Calculated properties

formula  symmetry  theory  result
ScZnAlO4  R3m  SevenNet-0 (machine-learned potential)  elastic tensor component C44 59.65 GPa
TiTaSi2  P-6m2, No. 187  PET-OMAD-S (machine-learned potential)  elastic tensor component C44 148.7 GPa; Poisson's ratio (Voigt–Reuss–Hill average) 0.305
ordered TiTa0.5Nb0.5Ru2  P4/mmm, No. 123  PET-MAD-S 1.6 (machine-learned potential)  elastic tensor component C44 83.85 GPa; Poisson's ratio (Voigt–Reuss–Hill average) 0.285
PtPBr  P3m1  PBE+D3(BJ)  elastic tensor component C44 7.95 GPa; Poisson's ratio (Voigt–Reuss–Hill average) 0.302